Formula, Symmetry, System, Functional, Remark, Result
Ru₂Ni₆Si₃Ge, Pm, +0.5% biaxial strain parallel to (100), r²SCAN, -, electronic density of states near the Fermi level (within about 0.4 eV) 0.585 states/eV per atom; elastic strain energy 0.540 meV/atom; mean biaxial stress (tension positive) 1.448 GPa
AgFeSnSe₄, Imma, -, r²SCAN, -, electronic density of states near the Fermi level (within about 0.4 eV) 0.274 states/eV per atom; spin polarization near the Fermi level -36.79 %; highest spin magnetic moment among all atomic sites 1.185 μB
NiCu₃Al₈, C222, pressure: 12 GPa, r²SCAN, -, electronic density of states near the Fermi level (within about 0.4 eV) 0.329 states/eV per atom
Pb₂SnNb₃O₉, Cmmm, +1.12% [100]/[001] shear strain, r²SCAN-L, -, electronic density of states near the Fermi level (within about 0.4 eV) 0.380 states/eV per atom
VMnPt₄Al₂, P4mm, +2.25% [100]/[001] shear strain, r²SCAN, -, electronic density of states near the Fermi level (within about 0.4 eV) 0.386 states/eV per atom; highest spin magnetic moment among all atomic sites 3.911 μB
In₆PBi₂Sb₃, Cm, "under uniaxial strain of +3% in the [001] direction, other dimensions fixed", MS1, -, electronic density of states near the Fermi level (within about 0.4 eV) 0.098 states/eV per atom
RuIr₂Co, Pmmm, up-up-down spin configuration, GGA-PBEsol, doubtful, electronic density of states near the Fermi level (within about 0.4 eV) 1.191 states/eV per atom; highest spin magnetic moment among all atomic sites 0.000 μB; relative energy vs. the run started with all spins parallel 13.20 meV per Co atom
Ni9GeSb2, P4/mmm, -2% uniaxial strain along [001], DFT-LDA, -, electronic density of states near the Fermi level (within about 0.4 eV) 0.683 states/eV per atom